| Compound | Space group | Theory | B_0 [GPa] |
|---|---|---|---|
| K2Cd2SnTe4 | C2/m | GGA-PBEsol | 21 |